DFT-r2SCAN gives Ca5(BO3)3F (Cm) (remark: signs depend on the cell's orientation) an electro-optic coefficient r13 of 1.12 pm/V, an electro-optic coefficient r11 of 1.06 pm/V, an electro-optic coefficient r33 of 0.70 pm/V, an electro-optic coefficient r51 of 0.68 pm/V, an electro-optic coefficient r31 of 0.58 pm/V and an electro-optic coefficient r42 of 0.51 pm/V. DFT-r2SCAN predicts that La6Al2SiS14 (P3, No. 143) (remark: signs depend on the cell's orientation) has an electro-optic coefficient r33 of -1.16 pm/V, an electro-optic coefficient r11 of -0.54 pm/V, an electro-optic coefficient r22 of -0.27 pm/V, an electro-optic coefficient r13 of -0.08 pm/V, an electro-optic coefficient r41 of 0.05 pm/V and an electro-optic coefficient r51 of -0.03 pm/V. r2SCAN and r2SCAN+rVV10 predicts that C24H20BRb (I-42m) (remark: signs depend on the cell's orientation) has an electro-optic coefficient r41 of -0.43 pm/V and an electro-optic coefficient r63 of -0.30 pm/V. r2SCAN and r2SCAN+rVV10 predicts that Ga2S3 (Cm, No. 8) (remark: signs depend on the cell's orientation) has an electro-optic coefficient r62 of -1.87 pm/V, an electro-optic coefficient r42 of -1.57 pm/V, an electro-optic coefficient r31 of 1.52 pm/V, an electro-optic coefficient r53 of 1.49 pm/V, an electro-optic coefficient r13 of -1.36 pm/V and an electro-optic coefficient r33 of 1.33 pm/V. DFT-r2SCAN predicts that Cu2SiS3 (Cmc2_1, No. 36) (remark: signs depend on the cell's orientation) has an electro-optic coefficient r51 of 1.24 pm/V, an electro-optic coefficient r33 of -0.82 pm/V, an electro-optic coefficient r13 of 0.67 pm/V, an electro-optic coefficient r42 of 0.67 pm/V and an electro-optic coefficient r23 of 0.04 pm/V. r2SCAN and r2SCAN+rVV10 predicts that MgBeSn2As4 (I-4, No. 82) (remark: signs depend on the cell's orientation) has an electro-optic coefficient r63 of -1.94 pm/V, an electro-optic coefficient r41 of -1.58 pm/V, an electro-optic coefficient r51 of -1.14 pm/V and an electro-optic coefficient r13 of -1.06 pm/V. r2SCAN and r2SCAN+rVV10 predicts that IrSF (P3m1) (remark: signs depend on the cell's orientation) has an electro-optic coefficient r33 of 5.41 pm/V, an electro-optic coefficient r22 of -3.84 pm/V, an electro-optic coefficient r51 of -3.28 pm/V and an electro-optic coefficient r13 of -1.90 pm/V. DFT-r2SCAN gives half-Heusler LiZnAs (remark: signs depend on the cell's orientation) an electro-optic coefficient r41 of 5.63 pm/V. DFT-r2SCAN predicts that orthorhombic AgGaS2 (remark: signs depend on the cell's orientation) has an electro-optic coefficient r33 of 3.31 pm/V, an electro-optic coefficient r13 of -1.70 pm/V, an electro-optic coefficient r23 of -1.65 pm/V, an electro-optic coefficient r51 of -1.57 pm/V and an electro-optic coefficient r42 of -1.43 pm/V. DFT-r2SCAN gives AuGeP (C2, No. 5) (remark: signs depend on the cell's orientation) an electro-optic coefficient r32 of 2.70 pm/V, an electro-optic coefficient r43 of 2.54 pm/V, an electro-optic coefficient r12 of -2.01 pm/V, an electro-optic coefficient r22 of -1.13 pm/V, an electro-optic coefficient r61 of -0.96 pm/V and an electro-optic coefficient r63 of 0.54 pm/V. DFT-r2SCAN predicts that AuSiAs (C2, No. 5) (remark: signs depend on the cell's orientation) has an electro-optic coefficient r52 of -0.42 pm/V and an electro-optic coefficient r22 of 0.10 pm/V. DFT-r2SCAN predicts that Y3MgAlS7 (P63) (remark: signs depend on the cell's orientation) has an electro-optic coefficient r33 of 1.80 pm/V, an electro-optic coefficient r13 of -1.23 pm/V, an electro-optic coefficient r51 of -0.56 pm/V and an electro-optic coefficient r41 of 0.00 pm/V. r2SCAN and r2SCAN+rVV10 gives Zn2GeTe4 (I-42m, No. 121) (remark: signs depend on the cell's orientation) an electro-optic coefficient r41 of 7.04 pm/V and an electro-optic coefficient r63 of 6.88 pm/V. r2SCAN and r2SCAN+rVV10 predicts that MgZnSe2 (I-42d, No. 122) (remark: signs depend on the cell's orientation) has an electro-optic coefficient r41 of -1.38 pm/V and an electro-optic coefficient r63 of -1.34 pm/V. DFT-r2SCAN predicts that Cd2Ge2AsP3 (C2, No. 5) (remark: signs depend on the cell's orientation) has an electro-optic coefficient r63 of -2.58 pm/V and an electro-optic coefficient r22 of -0.17 pm/V. DFT-r2SCAN gives CaZn7O8 (P3m1) (remark: signs depend on the cell's orientation) an electro-optic coefficient r33 of 3.65 pm/V, an electro-optic coefficient r51 of -1.03 pm/V, an electro-optic coefficient r13 of -0.99 pm/V and an electro-optic coefficient r22 of 0.53 pm/V.